DFT results

Compound; System; Method; Remark; Result
amorphous-phase InGaZnO4; Ga atom (bonded to 5 O at 1.90 to 2.01 Å), sample 4, generated by quenching, no defect introduced; DFT (r2SCAN); "such values missed their lab check; a learned potential made the glass; the sign means little, as η is near 1"; "quadrupole coupling C_Q of ⁷¹Ga 9.1 MHz; field-gradient asymmetry η 0.94"
low quartz (O2Si); sodium interstitial defect (Na_i), charge 0, spin 1/2, about C1 symmetry, nucleus: Na with 6 O at 2.18 to 2.42 Å, part of the defect, 2.71 Å from the atom with the most spin; PBEsol on HSE06 geometries; "this charge is never the stable one; the isotropic part lacks core polarization"; "isotropic ²³Na hyperfine coupling a 12.8 MHz; axial ²³Na hyperfine coupling b (A∥ = a + 2b) 0.44 MHz"